According to ωB97M-V//ωB97X-D3(BJ), the gas-phase reaction TaFI4 + HF → TaF2I3 + HI (remark: this method missed its lab check on activation energies) has a singlet TS enthalpy relative to isolated reactants (T = 298 K) of -1.1 kJ/mol.
At the PW6B95-D3(BJ)//ωB97X-D3(BJ) level, the gas-phase addition WOF4 + SiH3N(CH3)2 → W(N(CH3)2)(SiH3O)F4 (remark: not checked against measurements) shows a singlet TS enthalpy relative to isolated reactants (T = 298 K) of 14.6 kJ/mol.
At the PW6B95-D3(BJ)//ωB97X-D3(BJ) level, the gas-phase protolysis RhH(PF3)4 + HCl → RhCl(PF3)4 + H2 (remark: the same calculation in ωB97M-V missed its lab check on activation energies) shows a singlet TS enthalpy relative to isolated reactants (T = 298 K) of 134.4 kJ/mol.
At the ωB97M-V//ωB97X-D3(BJ) level, the gas-phase oxidative addition WCp2 + Cl2 → WCp2Cl2 (remark: this method missed its lab check on activation energies; strong spin-orbit coupling is left out) shows an activation enthalpy ΔH‡ at 298 K for the triplet pathway from isolated reactants of -9.9 kJ/mol.
According to r²SCAN-D4//ωB97X-D3(BJ), gas-phase protolytic ligand exchange between TaBr5 and CH3CH(CH3)OH forming Ta(CH3CH(CH3)O)Br4 and HBr (remark: the same calculation in ωB97M-V missed its lab check on activation energies) has a singlet TS enthalpy relative to isolated reactants (T = 298 K) of -24.4 kJ/mol.
At the CCSD(T)//ωB97X-D3(BJ) level, the gas-phase reaction TiBr3F + HF → TiBr2F2 + HBr (remark: the same calculation in ωB97M-V missed its lab check on activation energies; its basis overbinds saddles with such heavy atoms, so the barrier is probably too low) shows a singlet TS enthalpy relative to isolated reactants (T = 298 K) of 37.0 kJ/mol.
According to r²SCAN-D4//ωB97X-D3(BJ), the gas-phase reaction MoCp2 + SiF(OH)(OSiH3)2 → MoH(OSiF(OSiH3)2)Cp2 (second reactant: a molecular model of a silanol beside a fluoride; surface modeled: silica) (remark: not checked against measurements) has a singlet TS enthalpy relative to isolated reactants (T = 298 K) of 3.2 kJ/mol.
At the PBE0-D3(BJ)//ωB97X-D3(BJ) level, the gas-phase ligand exchange RuCl4 + GeH4 → RuHCl3 + GeH3Cl (remark: not checked against measurements; a ground state's spin is unsure; spin-contaminated) shows a singlet TS enthalpy relative to isolated reactants (T = 298 K) of 47.1 kJ/mol.